Simulation summary

Q: What does optB88-vdW//rev-vdW-DF2 give for the reaction Ru(acac)2(CO)2* → Ru(acac)(CO)2* + acac* on Ru(0001) precovered with 5.7 NH per nm² (1.59 nm² cell, acac: acetylacetonate) (remark: the same calculation in rev-vdW-DF2 missed its lab check on clean surfaces' barriers; any barrier to entering the layer is left out; DFT didn't follow the whole path)?
A: The Ea,app (from the gas-phase reactant) is -1.48 eV.

Task: estimate the RPBE//rev-vdW-DF2 result for the reaction Mo(CH2CHCH2)Cp(CO)2* → Mo(cyclo[CCHCHCHCH])(CH2CHCH2)(CO)2* + H* on Mo(110) precovered with 11.4 H per nm² (supercell area of 1.75 nm²).
Answer: Ea,app (from the gas-phase reactant) 1.68 eV and transition-state destabilization relative to the clean surface, both energies referenced to the gas (positive = less stable) 2.73 eV

Q: What does RPBE//rev-vdW-DF2 give for the reaction RhCl(CO)2* → Rh(CO)2* + Cl* on Rh(111) precovered with 23.8 B per nm² (1.01 nm² cell) (remark: the layer has a lower arrangement that the search missed; the barrier may be too high, as the path starts above the reactants' lowest state; the saddle has no imaginary mode on a rigid slab; the surface itself rearranges; the layer rearranges into a lower form than its reference)?
A: The Ea,app (from the gas-phase reactant) is -2.65 eV and the transition-state destabilization relative to the clean surface, both energies referenced to the gas (positive = less stable) is -0.93 eV.